Calculated properties

## orthorhombic SnCd2GeN4 (space group Pmn21)
r²SCAN results
formation enthalpy: 0.04 eV atom⁻¹

## Ag2BeSnS4 (space group I-4)
r2SCAN+rVV10 results
formation enthalpy: -0.54 eV atom⁻¹

## olivine-type Fe2SiSe4
r²SCAN results
formation enthalpy: -0.39 eV atom⁻¹

## Zr2TcIn (space group Fm-3m)
r²SCAN results
formation enthalpy: -0.30 eV atom⁻¹

## Sr7Ag3 (space group P63mc)
r²SCAN results
formation enthalpy: -0.17 eV atom⁻¹

## triclinic lutetium zirconium oxide Lu4Zr3O12 (space group P-1)
r²SCAN results
formation enthalpy: -3.82 eV atom⁻¹

## tetragonal zinc scandium oxide ZnSc2O2 (space group I4/mmm)
r²SCAN results
formation enthalpy: -2.48 eV atom⁻¹

## hexagonal intermetallic Ta4Al3 (space group P6/mmm)
r²SCAN results
formation enthalpy: -0.26 eV atom⁻¹

## cubic titanium gallium carbide Ti3GaC (space group Pm-3m)
r²SCAN results
formation enthalpy: -0.71 eV atom⁻¹

## trigonal barium tantalum oxide BaTa2O6 (space group P-31m)
r²SCAN results
formation enthalpy: -3.27 eV atom⁻¹

## orthorhombic yttrium scandium oxide YScO3 (space group Ibca)
PBE0 results
formation enthalpy: -3.71 eV atom⁻¹

## monoclinic intermetallic Ba2Ga (space group C2/m)
optB86b-vdW results
formation enthalpy: -0.26 eV atom⁻¹

## tetragonal V2SiO5 (space group I41/amd)
r²SCAN results
formation enthalpy: -2.79 eV atom⁻¹

## Y2FeGaO6 (space group P21/c)
r2SCAN+U results
formation enthalpy: -2.97 eV atom⁻¹

## monoclinic scandium zirconium nitride Sc2ZrN3 (space group C2/m)
r²SCAN results
formation enthalpy: -2.14 eV atom⁻¹

## Ba3In2O5Cl2 (space group I4/mmm)
r2SCAN+rVV10 results
formation enthalpy: -2.60 eV atom⁻¹

## CaV2O5 (space group Pmmn)
r²SCAN results
formation enthalpy: -2.92 eV atom⁻¹

## Zn2Si2SbAs3 (space group C2)
r2SCAN+rVV10 results
formation enthalpy: -0.18 eV atom⁻¹

## B-type Y2O3
r²SCAN results
formation enthalpy: -3.84 eV atom⁻¹
experiment: Y2O3 (Ia-3): formation enthalpy = -1907 kJ/mol (298 K)

## Tb2GeSi (space group Amm2)
GGA-PBEsol results
formation enthalpy: -0.92 eV atom⁻¹

## monoclinic BiCd4O10B3 (space group Cm)
HSE results
formation enthalpy: -1.73 eV atom⁻¹

## Ba3Au2Sn3 (space group Cmcm)
r²SCAN results
formation enthalpy: -0.77 eV atom⁻¹

## orthorhombic strontium calcium oxide SrCa3O4 (space group Cmmm)
r²SCAN results
formation enthalpy: -3.14 eV atom⁻¹

## cubic intermetallic IrAu7 (space group Fm-3m)
r²SCAN results
formation enthalpy: 0.18 eV atom⁻¹